Calculated properties

## silanol-terminated SiO2 (α-cristobalite, (101) face) with 4.9 single ≡Si–OH sites per nm², C atom (in C10H25HfN2O; bonded to 2 H, N and C; one of 2 alike) of the adsorbed product of the step O-Hf(NEtMe)3* + tBuOH → O-Hf(NEtMe)2(OtBu)* + HNEtMe (earlier: Hf(NEtMe)4 binds at O-H and loses NEtMe as HNEtMe), coverage 0.61 per nm²
r2SCAN+rVV10 results
remark: the product may have lower forms
C-H bond distance: 1.10 Å
C-N bond distance: 1.46 Å
bond distance R(C–C): 1.53 Å
z coordinate relative to the highest non-hydrogen atom of the slab without adsorbate: 2.2 Å

## InGaZnO4 in the amorphous state, O atom (bonded to 1 In, 2 Ga and 1 Zn at 1.88 to 2.19 Å), defect-free, quenched sample 6
LAK on r2SCAN geometries results
remark: such values missed their lab check; a learned potential made the glass
electric quadrupole coupling constant C_Q of the O-17 nucleus: -2.16 MHz

## adsorbate-free Ru(0001), C atom (in C8H10O2Ru; bonded to O and Ru, and to 3 Ru of the surface; one of 2 alike) of the adsorbed product of the step Ru(dmbd)(CO)3 → Ru(dmbd)(CO)2* + CO* (dmbd = 2,3-dimethylbutadiene), coverage 0.99 per nm²
PBEsol ΔSCF on r2SCAN+rVV10 geometries results
remark: not checked against measurements; the product may have lower forms
C 1s core-level shift (work function of the adsorbate-free surface added) with respect to C bound to O and Ru in gaseous Ru(dmbd)(CO)3: -2.44 eV